First-principles data

Rh2Mg9Ca [I41/amd] / r2SCAN meta-GGA / mean Bader charge on calcium atoms 1.37 e / mean Bader charge on magnesium atoms 0.99 e / mean Bader charge on rhodium atoms -5.14 e
AuZrHfN [Cmcm] / r2SCAN meta-GGA / reflectance at a wavelength of 450 nm 46 % / reflectance at a wavelength of 550 nm 54 % / reflectance at a wavelength of 633 nm 57 % / reflectance at a wavelength of 650 nm 57 %
Sr2Pd4In3 [Cmce] / r2SCAN meta-GGA / nearest-neighbour bond length d(Pd–In) 2.72 angstrom / nearest-neighbour bond length d(Sr–Pd) 3.04 angstrom
Au5Ag2 [C2/c] / r2SCAN meta-GGA / ρλ product along the least favorable axis 12.0 ×10⁻¹⁶ Ω m²